Simulation summary

formula; space group; method; result
rock-salt lanthanum monotelluride; -; PBEsol; "orientation-averaged shear modulus G 23.4 GPa; Young's modulus (isotropic average) 62.5 GPa; effective isotropic Poisson ratio 0.333; elastic stiffness c11 162 GPa; elastic stiffness c12 12.8 GPa; elastic stiffness c13 12.8 GPa"
LaNi; Cmcm, orthorhombic; rVV10; atomic volume 23.5 Å³/atom